First-principles data

With GGA-PBEsol, we obtain for Fe6ZrSi3Ge3 in P3m1 (remark: not the ground state) a DOS within ~0.4 eV of EF of 0.916 states/eV per atom, a spin polarization P close to the Fermi level of -41.89 %, a largest atomic spin magnetic moment of 1.314 μB and a ΔH_mix relative to ZrFe6Ge6 (P6/mmm) and ZrFe6Si6 (P6/mmm) of 12.09 meV atom⁻¹.
With GGA-PBEsol, we obtain for Ag_Al⁰ in AlCuAg in P3m1 (27-atom cell) (remark: doubtful) a DOS within ~0.4 eV of EF of 0.336 states/eV per atom.
Calculations on a neutral S-on-Te antisite in Zr2S2SeTe in P3m1 (24-atom cell) with PBE+D3(BJ) yield a DOS within ~0.4 eV of EF of 0.423 states/eV per atom.
Calculations on a neutral H interstitial in CrSi in P213 (32-atom cell) with DFT-LDA yield a DOS within ~0.4 eV of EF of 0.957 states/eV per atom, a net spin magnetic moment per cell of 0.034 μB and a largest atomic spin magnetic moment of 0.007 μB.
Calculations on a neutral Sn vacancy in AgSn2 in Fm-3m (24-atom cell) with GGA-PBEsol yield a DOS within ~0.4 eV of EF of 0.457 states/eV per atom.
Calculations on V_Ta⁰ in TaZrN2 in P-6m2 (36-atom cell) with SCAN yield a DOS within ~0.4 eV of EF of 0.343 states/eV per atom.
With GGA-PBEsol, we obtain for Si_Al (site 4 of 5) in ordered W0.5Mo0.5Al5 in P312 (1 in 40) a DOS within ~0.4 eV of EF of 0.204 states/eV per atom.
Calculations on V_S⁰ in pyrite-type NiS2 in Pa-3 (24-atom cell) with GGA-PBE yield a DOS within ~0.4 eV of EF of 0.688 states/eV per atom, a spin polarization P close to the Fermi level of -3.59 %, a net spin magnetic moment per cell of 0.507 μB and a largest atomic spin magnetic moment of 0.519 μB.
With TPSS, we obtain for Hf8Al3Ge in P422 a DOS within ~0.4 eV of EF of 0.824 states/eV per atom.
With revPBE, we obtain for W a DOS within ~0.4 eV of EF of 0.473 states/eV per atom.
Calculations on NbTa2N3 in P-62c with GGA-PBEsol yield a DOS within ~0.4 eV of EF of 0.122 states/eV per atom.
With r²SCAN, we obtain for Be_Au⁰ in B20 BeAu (32-atom cell) a DOS within ~0.4 eV of EF of 0.195 states/eV per atom.
With GGA-PBEsol, we obtain for B substituting for C (site 1 of 4) in HfTa4NbC6 in P2/m (1 in 12) a DOS within ~0.4 eV of EF of 0.306 states/eV per atom.
Calculations on Ni3CoSi8 in Cmmm with GGA-PBEsol yield a DOS within ~0.4 eV of EF of 0.203 states/eV per atom.
With rev-vdW-DF2, we obtain for Sn5C3 in P-43m a DOS within ~0.4 eV of EF of 0.247 states/eV per atom.
Calculations on a neutral O vacancy (next to 2 Ir and 1 Ti) in TiIrO4 in Cmmm (24-atom cell) with BLYP yield a DOS within ~0.4 eV of EF of 0.448 states/eV per atom.
With RPBE, we obtain for NbWSi4 in C2/m a DOS within ~0.4 eV of EF of 0.262 states/eV per atom.
With GGA-PBE, we obtain for AuCu3-type Sn3La a DOS within ~0.4 eV of EF of 0.502 states/eV per atom.
Calculations on HfZrCN in I-4m2 with WC yield a DOS within ~0.4 eV of EF of 0.224 states/eV per atom.
With r²SCAN, we obtain for Sc substituting for Mg in C15 MgZn2 in Fd-3m (1 in 8) a DOS within ~0.4 eV of EF of 0.290 states/eV per atom.
Calculations on V_Ti⁰ in FeB-type TiSi in Pnma (32-atom cell) with GGA-PBEsol yield a DOS within ~0.4 eV of EF of 0.492 states/eV per atom.
Calculations on CoIrRu2 in P3m1 with GGA-PBE yield a DOS within ~0.4 eV of EF of 1.028 states/eV per atom, a spin polarization P close to the Fermi level of -7.20 % and a largest atomic spin magnetic moment of 1.787 μB.
Calculations on Hf substituting for Ti in TiTaMo4 in Amm2 (1 in 6) with r²SCAN yield a DOS within ~0.4 eV of EF of 0.678 states/eV per atom.
Calculations on NbPBr in P-6m2 (under -0.75% of biaxial strain in the (0001) plane) with DFT-LDA yield a DOS within ~0.4 eV of EF of 0.558 states/eV per atom.
Calculations on Hf_Ti in NbTiSi4 in F222 (1 in 6) with GGA-PBE yield a DOS within ~0.4 eV of EF of 0.266 states/eV per atom.
Calculations on W_Mo in AlMoB MAB phase (25% W) with r²SCAN yield a DOS within ~0.4 eV of EF of 0.201 states/eV per atom.
Calculations on a neutral C-on-Si antisite (site 1 of 3) in TaSi3C4 in P3m1 (32-atom cell) with GGA-PBE yield a DOS within ~0.4 eV of EF of 0.226 states/eV per atom.
Calculations on a neutral Pd vacancy in PdSe2 in Pa-3 (24-atom cell) with GGA-PBE yield a DOS within ~0.4 eV of EF of 0.577 states/eV per atom.
With GGA-PBEsol, we obtain for V_Fe⁰ in Al9Fe2Ba in P6/mmm (24-atom cell) a DOS within ~0.4 eV of EF of 0.416 states/eV per atom.
Calculations on Nb_W (next to 2 Mo and 6 W) in ordered W0.6Mo0.4 in Fmmm (16.7% Nb) with DFT-LDA yield a DOS within ~0.4 eV of EF of 0.531 states/eV per atom.
With DFT-LDA, we obtain for Pb_Hg in HgMg2 in Pnma (1 in 8) a DOS within ~0.4 eV of EF of 0.335 states/eV per atom.
Calculations on V_Ir⁰ in IrRu5 in R32 (24-atom cell) with GGA-PBEsol yield a DOS within ~0.4 eV of EF of 0.908 states/eV per atom.